Computed values

Calculations on Al3Ni (No. 47) (-0.8% equibiaxial strain in (001)) with SCAN yield a density of states N(E) averaged over approximately EF ± 0.2 eV of 0.362 states/eV per atom, an average electron speed at the Fermi level of 8.209 10⁵ m/s, a ΔE vs. the undeformed cell of 0.998 meV/atom and a mean in-plane normal stress in the tension-positive convention of -0.727 GPa. With evGW0@PBEsol, we obtain for CuLiRbAs (No. 11) (+3% (001) biaxial strain, out-of-plane dimension fixed) a calculated band gap of 1.1 eV. Calculations on HfCrAl6 (P4/mmm) with PET-OMat-S (machine-learned potential) yield an elastic stiffness constant C44 of 85.53 GPa, a VRH Poisson's ratio of 0.188, a longitudinal wave velocity of the polycrystalline aggregate of 6.425 km/s, a vt (polycrystal) of 3.983 km/s and a θD from elastic constants of 520.1 K. Calculations on C5H4N2O2 (No. 11) with r2SCAN+D3(BJ) (remark: doubtful) yield a directional harmonic mean hole mass ⟨1/mh*⟩⁻¹ of 7.942 m_0.